With HSE06 ΔSCF on r2SCAN+rVV10 geometries, we obtain for a Cl atom (in Cl4Ta; bonded to Ta, and to Hf of the surface; Cl-Ta 2.44 Å, Cl-surface Hf 2.81 Å) of the adsorbed product of the step O-H* + TaCl5 → O-TaCl4* + HCl on hydroxylated m-HfO₂(1̄11) with terminal and bridging OH coverages of 2.3 and 2.3 nm⁻² (areal coverage of 0.76 per square nanometer) (remark: not checked against measurements; the product may have lower forms) a ΔBE Cl 2p3/2 vs. gaseous TaCl₅ reference averaged over 5 Cl atoms bonded to Ta of -2.23 eV.